Simulation summary

AlB5N6 (space group P3m1, no. 156), (10-10) in-plane biaxial strain of -2.4% | PBE0@PBE | computed lowest direct bandgap 7.062 eV